Simulation summary

Q: What does GGA-PBEsol give for cubic Nb₃CrC₄ in Pm3̄m?
A: The electronic DOS in a window of about ±0.2 eV centered on the Fermi energy is 0.359 states/eV per atom, the spin polarization near EF is 3.35 % and the max. atomic spin moment ms is 2.011 μB.

Task: estimate the r2SCAN+SOC result for orthorhombic Y₂IrSi in Amm2.
Answer: electronic DOS in a window of about ±0.2 eV centered on the Fermi energy 0.619 states/eV per atom and average band velocity magnitude at EF 3.156 10⁵ m/s

Task: estimate the GGA-PBEsol result for Ni3Ge in P63/mmc (+2.4% uniaxial strain along [1-100]).
Answer: electronic DOS in a window of about ±0.2 eV centered on the Fermi energy 0.663 states/eV per atom, strain-induced change in total energy 4.523 meV per atom and uniaxial tensile stress (negative in compression) 5.456 GPa

Task: estimate the r2SCAN meta-GGA result for orthorhombic TiNi (titanium nickelide) in Pmma (using the TiPd cell parameters).
Answer: electronic DOS in a window of about ±0.2 eV centered on the Fermi energy 1.141 states/eV per atom and average band velocity magnitude at EF 2.528 10⁵ m/s